Calculated properties

We ran MACE-MPA-0+D3(BJ) (machine-learned potential) on Sb₂Te₃ (space group No. 62) (remark: without LO-TO splitting) and found that its highest zone-center phonon is 157 cm⁻¹. In the lab, Sb2Te3 (rhombohedral) shows a highest zone-centre phonon of 165 cm⁻¹ (A1g mode).
When Ta2AsP (space group Imm2) is calculated with GGA-PBEsol (remark: without LO-TO splitting), the highest zone-center phonon is 385 cm⁻¹.
When SnPdCuAg (space group No. 31) is calculated with PET-MAD-S 1.6 (machine-learned potential) (remark: without LO-TO splitting), the highest zone-center phonon is 182 cm⁻¹.
When NiPtCo (space group No. 44) is calculated with PET-OMat-S (machine-learned potential) (remark: without LO-TO splitting), the highest zone-center phonon is 220 cm⁻¹.
When ScYN₂ (space group No. 12) is calculated with GGA-PBEsol (remark: without LO-TO splitting), the highest zone-center phonon is 610 cm⁻¹.
We ran GGA-PBEsol on GaIn₄As₂Sb₃ (space group No. 8) (remark: without LO-TO splitting) and found that its highest zone-center phonon is 232 cm⁻¹.
When Zn₃Hg₂S₄Se (space group No. 44) is calculated with GGA-PBEsol (remark: without LO-TO splitting), the highest zone-center phonon is 305 cm⁻¹.
We ran PET-OMAD-S (machine-learned potential) on Ru₂GeSi (space group No. 31) (remark: without LO-TO splitting) and found that its highest zone-center phonon is 398 cm⁻¹.
We ran Stillinger-Weber (force field) on Zn₃Hg₂S₅ (space group No. 160) (remark: without LO-TO splitting) and found that its highest zone-center phonon is 455 cm⁻¹.
When NiFeAs₄ (space group No. 166) is calculated with PET-OMat-S (machine-learned potential) (remark: without LO-TO splitting), the highest zone-center phonon is 213 cm⁻¹.
When Al₆Ag (space group No. 148) is calculated with PET-MAD-S 1.6 (machine-learned potential) (remark: without LO-TO splitting), the highest zone-center phonon is 323 cm⁻¹.
When NbTa (space group No. 67) is calculated with GGA-PBE (remark: without LO-TO splitting), the highest zone-center phonon is 163 cm⁻¹.